Simulation summary

| Compound | Symmetry | System | Method | Remark | Result |
|---|---|---|---|---|---|
| tetragonal BiCa4Te2Br | I4/mmm, #139 | - | HSE06 hybrid DFT | - | volume 32.4 Å³ per atom |
| monoclinic Cd2Pb4S3Se3 | C2/m, #12 | - | HSE06 hybrid DFT | - | calculated band gap 1.15 eV |
| rhombohedral Zn3MgS2Te2 | R3m, #160 | at the lattice parameters of CdZn3S2Te2 | HSE06 hybrid DFT | - | calculated smallest direct gap 1.393 eV |
| cubic intermetallic Ti2MoIr | Fm-3m, #225 | - | HSE06 hybrid DFT | - | calculated band gap 0.00 eV |
| tetragonal scandium indium nitride (ScInN2) | P-4m2, #115 | +1.5% uniaxial deformation along [001] | DFT (PBEsol) | - | volume 14.8 Å³ per atom |
| tetragonal intermetallic Mg2GaSn | I4/mmm, #139 | at the lattice parameters of Mg2AlSn | r2SCAN meta-GGA | - | mean distance to the nearest neighbour 3.091 Å; mean distance from the Ga site to its 12 nearest neighbours 3.092 Å |
| trigonal cobalt tin silicide (Co2Sn2Si) | P-3m1, #164 | - | MACE-MPA-0 (machine-learned potential) | without LO-TO splitting | highest zone-center phonon frequency 313 cm⁻¹ |
| Zr6AuAg | Pm-3 | - | EAM (force field) | - | volume 22.6 Å³ per atom |
| trigonal SnPb5S4Se2 | P-3m1, #164 | - | mTASK | - | calculated smallest direct gap 1.245 eV |
| hexagonal intermetallic PtPd | P-6m2, #187 | - | rev-vdW-DF2 | - | formation energy 0.02 eV per atom |
| orthorhombic HfSi2GeSe8 | Cmm2, #35 | - | MACE-MPA-0 (machine-learned potential) | - | volume 23.6 Å³ per atom |
| monoclinic calcium titanium oxide (CaTi2O5) | C2, #5 | - | HSE06 hybrid DFT | - | volume 11.8 Å³ per atom |
| monoclinic AuK4HCl2 | P2/m, #10 | - | DFT (PBEsol) | - | elastic Debye temperature 177.8 K |
| PtS | P42/mmc | -1.5% uniaxial strain along [100], other dimensions held | PBEsol0+SOC | - | lowest optical phonon at the zone centre (negative if imaginary) 115.9 cm⁻¹ |
| cubic cesium rubidium iridium chloride (Cs2RbIrCl6) | Fm-3m, #225 | - | vdW-DF-cx | - | shear modulus (Hill average) 11.15 GPa; Young's modulus (Hill average) 29.44 GPa; elastic constant C11 69.70 GPa; elastic constant C12 6.02 GPa; elastic constant C44 4.51 GPa |
| tetragonal intermetallic MgTiGa6 | P4/mmm, #123 | - | HSE06 hybrid DFT | - | calculated band gap 0.00 eV |